NbN in P-6m2, C bound to the Nb vacancy | r2SCAN (remark: not checked against measurements) | common logarithm of the vacancy content per matrix atom that puts half of the C in C–vacancy complexes at 100 °C: -29.6 | common logarithm of the vacancy content per matrix atom that puts half of the C in C–vacancy complexes at 400 °C: -16.5 | common logarithm of the vacancy content per matrix atom that puts half of the C in C–vacancy complexes at 800 °C: -10.5
Au in Fm-3m, vacancy-trapped carbon | r²SCAN+rVV10 on rescaled r²SCAN geometries (remark: not checked against measurements) | common logarithm of the vacancy content per matrix atom that puts half of the C in C–vacancy complexes at 100 °C: -3.4 | common logarithm of the vacancy content per matrix atom that puts half of the C in C–vacancy complexes at 400 °C: -2.2 | common logarithm of the vacancy content per matrix atom that puts half of the C in C–vacancy complexes at 800 °C: -1.6